First-principles data

Al₂O₃ on In₀.₅Ga₀.₅As(001) with cation termination, In atom (bonded to 3 As at 2.68 to 2.75 Å and 1 In at 3.07 Å; 2.1 Å from the defect's centre; 6.8 Å into the In0.5Ga0.5As from the interface) at an As vacancy (charge +1; 7.9 Å into the In0.5Ga0.5As from the interface) in a stack / DFT-HSE06 (remark: one small model of the interface; the alloy is an ordered stand-in) / net charge on In from ground-state IAO population analysis 0.13 e
a-SiO₂ on a-InGaZnO₄ (model 2), In atom (bonded to 5 O at 2.04 to 2.47 Å and 1 F at 2.19 Å; bonded to the added F; at the interface) at an O vacancy with added 2 F (charge 0; 2.0 Å into the amorphous InGaZnO4 from the interface) in a stack / DFT-HSE06 (remark: one small model of the interface) / net charge on In from ground-state IAO population analysis 1.30 e
a-Al₂O₃-coated a-In₃GaZn₂O₈, In atom (bonded to 5 O at 2.05 to 2.17 Å; 2.2 Å from the defect's centre; 1.1 Å into the amorphous In3GaZn2O8 from the interface) at an O vacancy (charge +2; 0.1 Å into the amorphous In3GaZn2O8 from the interface) in a stack / DFT-HSE06 (remark: one small model of the interface; includes a wider rearrangement of the stack; atoms move off their sites) / net charge on In from ground-state IAO population analysis 1.25 e
amorphous HfO2 on amorphous In3GaZn2O8, In atom (bonded to 5 O at 2.06 to 2.20 Å; 2.6 Å from the defect's centre; 3.2 Å into the amorphous In3GaZn2O8 from the interface) at N on O's site with added H (charge +3; spin moment 1 μB; 1.8 Å into the amorphous In3GaZn2O8 from the interface) in a stack / DFT-HSE06 (remark: one small model of the interface; includes a wider rearrangement of the stack; atoms move off their sites; a lower structure may be missing) / net charge on In from ground-state IAO population analysis 1.19 e
a-HfO₂-coated a-InGaZnO₄, In atom (bonded to 5 O at 2.07 to 2.28 Å; 5.5 Å into the amorphous InGaZnO4 from the interface) in a stack / DFT-HSE06 (remark: one small model of the interface) / net charge on In from ground-state IAO population analysis 1.15 e
commensurately strained In₀.₅Al₀.₅As on (001) In₀.₅Ga₀.₅As, In atom (bonded to 4 As at 2.62 Å; 6.6 Å into the In0.5Al0.5As from the interface) in a stack / DFT-HSE06 (remark: one small model of the interface; the alloy is an ordered stand-in) / net charge on In from ground-state IAO population analysis 0.25 e
a-Al₂O₃-coated a-InGaZnO₄, In atom (bonded to 5 O at 2.16 to 2.38 Å and 1 N at 2.21 Å; bonded to the added N; 1.0 Å into the amorphous InGaZnO4 from the interface) at an O vacancy with added NH (charge 0; 1.2 Å into the amorphous InGaZnO4 from the interface) in a stack / DFT-HSE06 (remark: one small model of the interface) / net charge on In from ground-state IAO population analysis 1.20 e
HfO2 on In-terminated InAs(001), In atom (bonded to 2 O at 2.02 to 2.17 Å and 2 As at 2.65 to 2.69 Å; 0.5 Å into the InAs from the interface) in a stack / DFT-HSE06 (remark: one small model of the interface) / net charge on In from ground-state IAO population analysis 0.83 e